{"formula": "a-HfO₂ with a surface OH coverage of 6.7 per nm²", "case": "reaction O-H* + Hf(NMe2)4 → O-Hf(NMe2)3* + HNMe2 (Hf(NMe2)4 = tetrakis(dimethylamido)hafnium) at a full inhibitor layer of dichlorodimethylsilane (bound by SiMe2Cl2 + H* → SiC2H6Cl* + HCl; 3.3 per nm²), less one molecule per cell,, A = 1.19 nm² per cell", "xc": "r2SCAN+rVV10", "remark": "one patch of a glass that a learned potential made", "reacting H-N distance at the transition state [Å]": 1.45, "reacting Hf-O distance at the transition state [Å]": 2.38, "reacting O-H distance at the transition state [Å]": 1.11, "reacting Hf-N distance at the transition state [Å]": 2.24}
{"formula": "amorphous Si₃N₄ with 4.3 NH₂ and 4.3 NH per 100 Å² of surface", "case": "reaction [C9H21NO3Si]H* + Hf(NMe2)4 → [C9H21NO3Si]Hf(NMe2)3* + HNMe2 (Hf(NMe2)4 = tetrakis(dimethylamido)hafnium) at a full inhibitor layer of (3-aminopropyl)triethoxysilane (bound by APTES → SiC9H22NO3* + H*; 1.7 per nm²), less one molecule per cell,, A = 1.16 nm² per cell", "xc": "r2SCAN+rVV10", "remark": "one patch of a glass that a learned potential made; the slab has a lower form", "reacting H-N distance at the transition state (shorter of two) [Å]": 1.28, "reacting H-N distance at the transition state (longer of two) [Å]": 1.35, "reacting Hf-N distance at the transition state (shorter of two) [Å]": 2.22, "reacting Hf-N distance at the transition state (longer of two) [Å]": 2.53}